{"formula": "Ga2Al3As3Sb2", "sg": "Imm2", "case": "-1.5% biaxial strain in the (001) plane", "xc": "HSE06 hybrid DFT", "longest distance from As to its first shell of neighbours [Å]": 2.482, "strain normal to the (001) plane [%]": 1.357}